When gaseous Sc(NH2)(OiPr)2 (name: amidodiisopropoxoscandium) is calculated with binary-encounter-Bethe (BEB) theory on Hartree-Fock orbitals with an ωB97M-V threshold (remark: not checked against measurements), the σ$_{max}$ (total electron-impact ionization) is 24.6 Å² and the energy of the electron-impact ionisation cross-section maximum is 80 eV.

When gaseous CF3CH2OCF2CHF2 (name: 1,1,2,2-tetrafluoroethyl 2,2,2-trifluoroethyl ether) is calculated with binary-encounter-Bethe (BEB) theory on G0W0 levels//ωB97X-D3(BJ) (remark: this method missed its lab check), the σ$_{max}$ (total electron-impact ionization) is 16.5 Å².

We ran binary-encounter-Bethe (BEB) theory on G0W0 levels//ωB97X-D3(BJ) on gaseous CoCp(thf) (name: (cyclopentadienyl)(tetrahydrofuran)cobalt) (remark: not checked against measurements) and found that its σ$_{max}$ (total electron-impact ionization) is 31.1 Å² and its energy of the electron-impact ionisation cross-section maximum is 78 eV.

When gaseous PtHMe(cod) (name: (1,5-cyclooctadiene)hydrido(methyl)platinum) is calculated with binary-encounter-Bethe (BEB) theory on Hartree-Fock orbitals with an ωB97M-V threshold (remark: not checked against measurements), the σ$_{max}$ (total electron-impact ionization) is 28.3 Å² and the energy of the electron-impact ionisation cross-section maximum is 75 eV.

When gaseous As(tBu)Cl2 (name: (tert-butyl)dichloroarsine) is calculated with binary-encounter-Bethe (BEB) theory on G0W0 levels//ωB97X-D3(BJ) (remark: this method missed its lab check), the σ$_{max}$ (total electron-impact ionization) is 22.4 Å².

We ran binary-encounter-Bethe (BEB) theory on Hartree-Fock orbitals with an ωB97M-V threshold on gaseous HOBr (name: hypobromous acid) (remark: this method missed its lab check) and found that its σ$_{max}$ (total electron-impact ionization) is 5.63 Å².

We ran binary-encounter-Bethe (BEB) theory on G0W0 levels//ωB97X-D3(BJ) on gaseous HfCl3(NCO) (name: trichloro(isocyanato)hafnium) (remark: not checked against measurements) and found that its σ$_{max}$ (total electron-impact ionization) is 18.1 Å² and its energy of the electron-impact ionisation cross-section maximum is 76 eV.

We ran binary-encounter-Bethe (BEB) theory on Hartree-Fock orbitals with an ωB97M-V threshold on gaseous HF (name: hydrogen fluoride) (remark: this method missed its lab check) and found that its σ$_{max}$ (total electron-impact ionization) is 1.69 Å².

We ran binary-encounter-Bethe (BEB) theory on G0W0 levels//ωB97X-D3(BJ) on gaseous ZrCl3(NEt2) (name: trichloro(diethylamido)zirconium) (remark: not checked against measurements) and found that its σ$_{max}$ (total electron-impact ionization) is 28.3 Å² and its energy of the electron-impact ionisation cross-section maximum is 72 eV.

When gaseous AlMe2(vinyl) (name: dimethyl(vinyl)aluminium) is calculated with binary-encounter-Bethe (BEB) theory on Hartree-Fock orbitals with an ωB97M-V threshold (remark: this method missed its lab check), the σ$_{max}$ (total electron-impact ionization) is 14.2 Å².

When gaseous GeBrI3 (name: bromotriiodogermane) is calculated with binary-encounter-Bethe (BEB) theory on G0W0 levels//ωB97X-D3(BJ) (remark: this method missed its lab check), the σ$_{max}$ (total electron-impact ionization) is 24.0 Å².

We ran binary-encounter-Bethe (BEB) theory on G0W0 levels//ωB97X-D3(BJ) on gaseous LaH(OiPr)2 (name: hydridodiisopropoxolanthanum) (remark: not checked against measurements) and found that its σ$_{max}$ (total electron-impact ionization) is 28.4 Å² and its energy of the electron-impact ionisation cross-section maximum is 73 eV.

We ran binary-encounter-Bethe (BEB) theory on G0W0 levels//ωB97X-D3(BJ) on gaseous SnF4(PMe3) (name: tetrafluoro(trimethylphosphine)tin) (remark: this method missed its lab check) and found that its σ$_{max}$ (total electron-impact ionization) is 19.6 Å².

When gaseous InMe2Br (name: bromodimethylindium) is calculated with binary-encounter-Bethe (BEB) theory on G0W0 levels//ωB97X-D3(BJ) (remark: this method missed its lab check), the σ$_{max}$ (total electron-impact ionization) is 15.4 Å².

We ran binary-encounter-Bethe (BEB) theory on G0W0 levels//ωB97X-D3(BJ) on gaseous GeMe3(OSiH3) (name: trimethyl(siloxy)germane) (remark: this method missed its lab check) and found that its σ$_{max}$ (total electron-impact ionization) is 18.8 Å².

When gaseous AcOEt (name: ethyl acetate) is calculated with binary-encounter-Bethe (BEB) theory on G0W0 levels//ωB97X-D3(BJ) (remark: this method missed its lab check), the σ$_{max}$ (total electron-impact ionization) is 13.6 Å².